Sc8Ag2Zn [C2/m, #12] / r2SCAN / intraband plasma frequency: 0.83 eV / root mean square (RMS) electron velocity on the Fermi surface: 1.40 ×10⁵ m/s / ρ_0 × λ: 112 ×10⁻¹⁶ Ω m² / lowest Drude plasma frequency: 0.68 eV / plasma frequency along the direction where it is highest: 0.90 eV / product of bulk resistivity and mean free path (ρ_0λ) along the optimal axis: 95.6 ×10⁻¹⁶ Ω m²
SrCePd2Sn4 [Amm2] / r2SCAN / intraband plasma frequency: 3.65 eV / root mean square (RMS) electron velocity on the Fermi surface: 5.82 ×10⁵ m/s / ρ_0 × λ: 22.7 ×10⁻¹⁶ Ω m² / lowest Drude plasma frequency: 2.72 eV / plasma frequency along the direction where it is highest: 4.09 eV / product of bulk resistivity and mean free path (ρ_0λ) along the optimal axis: 17.7 ×10⁻¹⁶ Ω m²